1,2,4-triazole adsorbed on bare Mo(110), adsorbed without dissociation, 0.89/nm²
functional: r2SCAN+rVV10
shortest bond length between an C atom of the adsorbate and an Mo atom of the surface: 2.42 Å
shortest bond length between an N atom of the adsorbate and an Mo atom of the surface: 2.12 Å
largest change in C-N bond length on adsorption: 0.144 Å
maximum change in N–N bond length upon adsorption: 0.107 Å
largest change in C-H bond length on adsorption: 0.021 Å